First-principles data

[PBEsol on r2SCAN geometries] Ti2AlC in P63/mmc, Pt migration by the interstitial mechanism (remark: not checked against measurements): barrier to migration parallel to the (001) plane = 0.43 eV, upper-bound activation energy for migration in three dimensions = 8.97 eV, dissolution energy of Pt at the rate-limiting saddle point (reference: bulk platinum) = -0.24 eV